Simulation summary

Q: What does revPBE+D3 give for rock-salt UO?
A: The spin magnetic moment of U is 1.53 Bohr magnetons.

Q: What does revTPSS give for UB₄ (space group P4/mbm)?
A: The spin magnetic moment of U is 0.00 Bohr magnetons.